| Crystal | Space group | Case | Theory | Calculated gap between filled and empty levels [eV] |
|---|---|---|---|---|
| Cd3Hg2STe4 | P1 | Zn substituting for Cd (next to 4 Te), 1 in 9 | rev-vdW-DF2 | 0.000 |
| Ge5C | P-3m1 | - | r2SCAN+rVV10 | 0.000 |